DFT results

RuCoNi2 [Imm2], under uniaxial strain of +0.75% in the [001] direction; r2SCAN meta-GGA; net magnetic moment μ 1.01 μ_B/atom
Nd2FeCrO6 [P4/mmm]; r²SCAN+rVV10; net magnetic moment μ 1.36 μ_B/atom
ZrTa2Fe3 [P4/mmm], +2.4% biaxial (001) strain at constant perpendicular cell length; DFT (PBEsol); net magnetic moment μ 0.34 μ_B/atom
MnFe2CoNi [P4mm]; r2SCAN meta-GGA; net magnetic moment μ 2.06 μ_B/atom
RhNi2Pt2 [C2/m]; r2SCAN meta-GGA; net magnetic moment μ 0.68 μ_B/atom
FePt6Zn [P4/mmm]; rMS-RPBEl; net magnetic moment μ 0.52 μ_B/atom
CoGa2S4 [I-4], spins up-up-down; PBEsol+U; net magnetic moment μ 0.14 μ_B/atom
RuAgF6 [R-3], under uniaxial strain of +1.2% in the [0001] direction; SCAN (remark: doubtful: the run may have ended in a false, metastable or unconverged electronic or spin state); net magnetic moment μ 0.06 μ_B/atom
FeOF [P4_12_12]; DFT (PBEsol) (remark: not the ground state); net magnetic moment μ 1.13 μ_B/atom
LaFe3Ge2 [P6_3/mmc], in the ferromagnetic phase; vdW-DF2; net magnetic moment μ 0.91 μ_B/atom
LiLa2FeO6 [R-3]; HSEsol (remark: not the ground state); net magnetic moment μ 0.30 μ_B/atom
Pu4CeCo3 [I4/mcm]; r2SCAN meta-GGA (remark: doubtful); net magnetic moment μ 2.64 μ_B/atom
KMnBiCl6 [P312]; DFT (PBEsol); net magnetic moment μ 0.56 μ_B/atom
RuCo2NiSi2 [P3m1]; GAM; net magnetic moment μ 0.22 μ_B/atom
TaCo2 [Fd-3m], at 12 GPa; rev-vdW-DF2; net magnetic moment μ 0.00 μ_B/atom
Ba2NiF6 [P-3m1]; HSE06 hybrid DFT; net magnetic moment μ 0.22 μ_B/atom